cubic MgTe2(110) on an orthorhombic Ba2ZnAs2(010) substrate | r2SCAN+rVV10 | work of separation W_sep: 0.86 J m-2 | shortest nearest-neighbor distance across the interface: 2.57 Å | interface dipole barrier: 1.91 eV
cubic LaTe(100) on a cubic Co2MnAl(100) substrate | r2SCAN+rVV10 | work of separation W_sep: 2.07 J m-2 | shortest nearest-neighbor distance across the interface: 2.17 Å | contact potential difference V_CPD: -1.35 eV
SnSe(100) (Pnma) on a tetragonal AlInP2(100) [zincblende (110)] substrate | r2SCAN+rVV10 | work of separation W_sep: 0.41 J m-2 | shortest nearest-neighbor distance across the interface: 2.76 Å | interface dipole barrier: -0.50 eV
orthorhombic Ag2SeO4(111) on a rhombohedral RbHoS2(0001) substrate | r2SCAN+rVV10 | work of separation W_sep: 1.18 J m-2 | shortest nearest-neighbor distance across the interface: 2.50 Å | interface dipole barrier: 3.86 eV
orthorhombic ScAlN2(110) [wurtzite (10-10)] on a monoclinic Ba3As14(010) substrate | r2SCAN+rVV10 | work of separation W_sep: 1.01 J m-2 | shortest nearest-neighbor distance across the interface: 1.85 Å | interface dipole barrier: -1.50 eV
cubic ThGe(100) on a cubic ThTe(100) substrate | r2SCAN+rVV10 | work of separation W_sep: 2.45 J m-2 | shortest nearest-neighbor distance across the interface: 2.86 Å | contact potential difference V_CPD: -0.12 eV
hexagonal ZrNi3(10-11) on a monoclinic GdNbO4(110) substrate | r2SCAN+rVV10 (remark: this method failed a lab check: work of separation) | work of separation W_sep: 2.16 J m-2
Mo(110) on Ta-ended Ta2N(10−11) (ε-Fe2N structure) | r2SCAN+rVV10 | work of separation W_sep: 4.85 J m-2 | Wad (capped at 2γ_metal): 4.85 J m-2 | contact angle θ: 64 deg | interfacial separation: 1.86 Å
Fe(110)/anatase-structured TiO2(101) interface | r2SCAN+rVV10 (remark: this method failed a lab check: a work of adhesion's change between two substrates) | work of separation W_sep: 1.70 J m-2 | Wad (capped at 2γ_metal): 1.70 J m-2 | contact angle θ: 114 deg
orthorhombic PdS2(001) on an orthorhombic SiSe2(010) substrate | r2SCAN+rVV10 | work of separation W_sep: 0.22 J m-2 | shortest nearest-neighbor distance across the interface: 3.38 Å | interface dipole barrier: 0.08 eV
hexagonal YGa2(0001) on a hexagonal C(0001) substrate | r2SCAN+rVV10 | work of separation W_sep: 1.93 J m-2 | shortest nearest-neighbor distance across the interface: 2.65 Å | contact potential difference V_CPD: -0.85 eV
Pm-3n Nb3Au(100) on Fm-3m NbC(100) | r2SCAN+rVV10 | work of separation W_sep: 2.92 J m-2 | shortest nearest-neighbor distance across the interface: 2.09 Å | contact potential difference V_CPD: 0.04 eV
cubic Si(100) on an orthorhombic Sr2Si(100) substrate | r2SCAN+rVV10 | work of separation W_sep: 2.11 J m-2 | shortest nearest-neighbor distance across the interface: 2.43 Å | interface dipole barrier: 2.67 eV
P4/mmm TiAl(110) on P21/c ZrO2(111) | r2SCAN+rVV10 (remark: this method failed a lab check: work of separation) | work of separation W_sep: 1.73 J m-2
rhombohedral PtCoO2(01-12) on a tetragonal MnGa(101) substrate | r2SCAN+rVV10 | work of separation W_sep: 2.31 J m-2 | shortest nearest-neighbor distance across the interface: 1.93 Å | contact potential difference V_CPD: 0.52 eV
NiAl(110)/AlN(11−20) interface | r2SCAN+rVV10 (remark: this method failed its lab check) | work of separation W_sep: 2.18 J m-2 | Wad (capped at 2γ_metal): 2.18 J m-2 | contact angle θ: 85 deg